First-principles data

At the hybrid DFT (HSE06) level, a magnesium-for-silicon substitution next to a nitrogen-for-oxygen substitution in α-quartz silicon dioxide (charge +1, spin 1, about C1 symmetry, nucleus: O with 2 Si at 1.60 to 1.64 Å, 2.82 Å from the atom with the most spin) shows a ¹⁷O hyperfine coupling (Axx + Ayy + Azz)/3 of -3.74 MHz, a ¹⁷O dipolar hyperfine coupling T (A∥ = a_iso + 2T) of -0.81 MHz, a ¹⁷O nuclear quadrupole coupling e²Qq/h of -6.19 MHz, an asymmetry of the EFG tensor of 0.23, an atomic spin population (Voronoi partitioning) of 0.009 electrons and a local s-channel spin population (PAW-sphere projection) of 0.001 electrons.